DFT results

We ran PBEsol on K2SnGeCl6 (Pm) (+1.5% biaxial strain in the (100) plane, other dimensions held) (remark: doubtful) and found that its direction-averaged hole mass mh (harmonic mean) is 0.685 m_e.
We ran TPSS on Al2InO6Sc (P-3m1) (6 GPa) and found that its direction-averaged hole mass mh (harmonic mean) is 1.545 m_e.
When BiCl6K2Rb (Fm-3m) (1.5 GPa) is calculated with LDA, the direction-averaged hole mass mh (harmonic mean) is 0.790 m_e.
When LiNaS2 (P3m1) (-1.5% biaxial strain parallel to (0001)) is calculated with PBE+D3(BJ), the direction-averaged hole mass mh (harmonic mean) is 1.418 m_e.